First-principles data

glassy As10Se61Te29 | r²SCAN+rVV10 (remark: a learned potential made the glass) | dens.: 4.835 g cm⁻³ | tensile modulus: 15.3 GPa | mean coordination number ⟨r⟩: 2.19 | avg. bond length: 2.524 Å | formation energy: 0.0713 eV/atom
glassy Sb23Se37Te40 | a learned potential | dens.: 5.494 g cm⁻³ | atom density: 30.55 atoms/nm³ | average coordination: 2.626
glassy Y2O3-HfO2-Ta2O5 (37 mol% Y2O3 and 8 mol% Ta2O5, balance HfO2) | r²SCAN+rVV10 (remark: a learned potential made the glass) | dens.: 7.134 g cm⁻³ | tensile modulus: 120 GPa | mean cationic coordination number ⟨CN⟩: 6.32 | avg. bond length: 2.194 Å | formation energy: -3.72 eV/atom
glassy As24Ga6S23.8Te46.2 | a learned potential | dens.: 4.799 g cm⁻³ | atom density: 32.56 atoms/nm³ | average coordination: 2.512
glassy Al0.9Mg0.1O1.45 | r²SCAN+rVV10 (remark: a learned potential made the glass) | dens.: 3.128 g cm⁻³ | tensile modulus: 154 GPa | mean cationic coordination number ⟨CN⟩: 4.51 | avg. bond length: 1.826 Å | formation energy: -3.21 eV/atom
amorphous Y63Sc21Zr9Hf7 oxynitride with 25% N | r²SCAN+rVV10 (remark: a learned potential made the glass) | dens.: 5.208 g cm⁻³ | tensile modulus: 114 GPa | mean cationic coordination number ⟨CN⟩: 5.76 | avg. bond length: 2.241 Å | formation energy: -3.22 eV/atom
glassy Hf0.82La0.18O1.91 | r²SCAN+rVV10 (remark: a learned potential made the glass) | dens.: 8.850 g cm⁻³ | tensile modulus: 134 GPa | mean cationic coordination number ⟨CN⟩: 6.54 | avg. bond length: 2.184 Å | formation energy: -3.75 eV/atom
glassy Ge23S26Sb22Se29 | r²SCAN+rVV10 (remark: a learned potential made the glass) | dens.: 4.405 g cm⁻³ | tensile modulus: 23.0 GPa | mean coordination number ⟨r⟩: 2.70 | avg. bond length: 2.474 Å | formation energy: -0.172 eV/atom
glassy Al2O3-SiO2-MgO (31.9 mol% MgO and 22.7 mol% Al2O3, balance SiO2) | r²SCAN+rVV10 (remark: a learned potential made the glass) | dens.: 2.832 g cm⁻³ | tensile modulus: 105 GPa | mean cationic coordination number ⟨CN⟩: 4.40 | avg. bond length: 1.816 Å | formation energy: -3.07 eV/atom
glassy ZnO-GeO2-In2O3-SnO2 (27.8 mol% GeO2, 11.8 mol% SnO2 and 7 mol% In2O3, balance ZnO) | r²SCAN+rVV10 (remark: a learned potential made the glass) | dens.: 5.619 g cm⁻³ | tensile modulus: 96.5 GPa | mean cationic coordination number ⟨CN⟩: 4.73 | avg. bond length: 1.983 Å | formation energy: -1.69 eV/atom
glassy La2O3-Bi2O3-TeO2 (28.4 mol% La2O3 and 20.9 mol% Bi2O3, balance TeO2) | r²SCAN+rVV10 (remark: a learned potential made the glass) | dens.: 6.492 g cm⁻³ | tensile modulus: 48.1 GPa | mean cationic coordination number ⟨CN⟩: 5.36 | avg. bond length: 2.306 Å | formation energy: -2.16 eV/atom
glassy Zr0.67Lu0.33OxNy (N/(N+O) = 0.5) | r²SCAN+rVV10 (remark: a learned potential made the glass) | dens.: 6.729 g cm⁻³ | tensile modulus: 127 GPa | mean cationic coordination number ⟨CN⟩: 5.65 | avg. bond length: 2.185 Å | formation energy: -2.63 eV/atom
glassy Sb29Te71 | r²SCAN+rVV10 (remark: a learned potential made the glass) | dens.: 5.869 g cm⁻³ | tensile modulus: 21.0 GPa | mean coordination number ⟨r⟩: 2.52 | formation energy: 0.0274 eV/atom
amorphous Co51Fe21Si16B12 | r²SCAN (remark: a learned potential made the glass) | dens.: 7.523 g cm⁻³ | mean coordination number ⟨r⟩: 12.2 | avg. bond length: 2.462 Å | formation energy: -0.0925 eV/atom
amorphous Si28Ge15Sb9Se48 | r²SCAN+rVV10 (remark: a learned potential made the glass) | dens.: 3.959 g cm⁻³ | tensile modulus: 27.4 GPa | mean coordination number ⟨r⟩: 2.96 | avg. bond length: 2.409 Å | formation energy: -0.197 eV/atom
glassy ZnO-GeO2-SnO2 (19 mol% GeO2 and 10 mol% SnO2, balance ZnO) | r²SCAN+rVV10 (remark: a learned potential made the glass) | dens.: 5.418 g cm⁻³ | tensile modulus: 87.3 GPa | mean cationic coordination number ⟨CN⟩: 4.39 | avg. bond length: 1.962 Å | formation energy: -1.64 eV/atom
amorphous Zn36Ga25Hf25Sn14 oxide | r²SCAN+rVV10 (remark: a learned potential made the glass) | dens.: 6.828 g cm⁻³ | tensile modulus: 118 GPa | mean cationic coordination number ⟨CN⟩: 5.08 | avg. bond length: 2.019 Å | formation energy: -2.33 eV/atom
glassy In0.5Zn0.3Sn0.2O1.45 | r²SCAN+rVV10 (remark: a learned potential made the glass) | dens.: 6.436 g cm⁻³ | tensile modulus: 105 GPa | mean cationic coordination number ⟨CN⟩: 5.20 | avg. bond length: 2.092 Å | formation energy: -1.71 eV/atom
glassy SnO2-In2O3-Al2O3-SiO2 (21.5 mol% In2O3, 10.1 mol% SiO2 and 5.1 mol% Al2O3, balance SnO2) | r²SCAN+rVV10 (remark: a learned potential made the glass) | dens.: 6.131 g cm⁻³ | tensile modulus: 117 GPa | mean cationic coordination number ⟨CN⟩: 5.49 | avg. bond length: 2.054 Å | formation energy: -1.95 eV/atom
glassy Ta2O5-HfO2 (37.9 mol% Ta2O5, balance HfO2) | r²SCAN+rVV10 (remark: a learned potential made the glass) | dens.: 8.317 g cm⁻³ | tensile modulus: 113 GPa | mean cationic coordination number ⟨CN⟩: 5.96 | avg. bond length: 2.026 Å | formation energy: -3.32 eV/atom
glassy Al0.72La0.28O1.5 | r²SCAN+rVV10 (remark: a learned potential made the glass) | dens.: 4.288 g cm⁻³ | tensile modulus: 119 GPa | mean cationic coordination number ⟨CN⟩: 5.23 | avg. bond length: 2.080 Å | formation energy: -3.40 eV/atom
amorphous Al57Y33Ti10 oxide | r²SCAN+rVV10 (remark: a learned potential made the glass) | dens.: 3.968 g cm⁻³ | tensile modulus: 123 GPa | mean cationic coordination number ⟨CN⟩: 5.25 | avg. bond length: 2.026 Å | formation energy: -3.45 eV/atom
amorphous Ge26Se39S35 | r²SCAN+rVV10 (remark: a learned potential made the glass) | dens.: 3.442 g cm⁻³ | tensile modulus: 14.1 GPa | mean coordination number ⟨r⟩: 2.52 | avg. bond length: 2.297 Å | formation energy: -0.179 eV/atom
melt-quenched amorphous Co60Fe29P11 | r²SCAN (remark: a learned potential made the glass) | dens.: 8.059 g cm⁻³ | mean coordination number ⟨r⟩: 12.5 | avg. bond length: 2.529 Å | formation energy: -0.0340 eV/atom
glassy Si0.79Al0.21OxNy (N/(N+O) = 0.62) | r²SCAN+rVV10 (remark: a learned potential made the glass) | dens.: 2.887 g cm⁻³ | tensile modulus: 184 GPa | mean cationic coordination number ⟨CN⟩: 4.06 | avg. bond length: 1.739 Å | formation energy: -1.75 eV/atom
glassy In2O3-Ga2O3-SiO2 (18.2 mol% SiO2 and 17.3 mol% Ga2O3, balance In2O3) | r²SCAN+rVV10 (remark: a learned potential made the glass) | dens.: 6.216 g cm⁻³ | tensile modulus: 108 GPa | mean cationic coordination number ⟨CN⟩: 5.29 | avg. bond length: 2.075 Å | formation energy: -1.96 eV/atom
glassy Ge25Sb20Se31Te24 | r²SCAN+rVV10 (remark: a learned potential made the glass) | dens.: 5.281 g cm⁻³ | tensile modulus: 23.4 GPa | mean coordination number ⟨r⟩: 2.76 | avg. bond length: 2.652 Å | formation energy: -0.0760 eV/atom
glassy B2O3-doped SiO2 (18.3 mol% B2O3) | r²SCAN+rVV10 (remark: a learned potential made the glass) | dens.: 2.145 g cm⁻³ | tensile modulus: 54.2 GPa | mean cationic coordination number ⟨CN⟩: 3.69 | avg. bond length: 1.556 Å | formation energy: -2.86 eV/atom
amorphous Sn61Ga32Zn7 oxide | r²SCAN+rVV10 (remark: a learned potential made the glass) | dens.: 6.213 g cm⁻³ | tensile modulus: 132 GPa | mean cationic coordination number ⟨CN⟩: 5.52 | avg. bond length: 2.021 Å | formation energy: -1.81 eV/atom
melt-quenched amorphous Fe29Mo9Ni46Zr16 | r²SCAN (remark: a learned potential made the glass) | dens.: 8.327 g cm⁻³ | mean coordination number ⟨r⟩: 12.3 | avg. bond length: 2.654 Å | formation energy: -0.0470 eV/atom
glassy As50Ge8In10Se32 | r²SCAN+rVV10 (remark: a learned potential made the glass) | dens.: 4.948 g cm⁻³ | tensile modulus: 29.0 GPa | mean coordination number ⟨r⟩: 3.02 | avg. bond length: 2.526 Å | formation energy: -0.0952 eV/atom
glassy SiO2-MgO-Al2O3 (36 mol% MgO and 16.3 mol% Al2O3, balance SiO2) | r²SCAN+rVV10 (remark: a learned potential made the glass) | dens.: 2.753 g cm⁻³ | tensile modulus: 103 GPa | mean cationic coordination number ⟨CN⟩: 4.40 | avg. bond length: 1.817 Å | formation energy: -3.04 eV/atom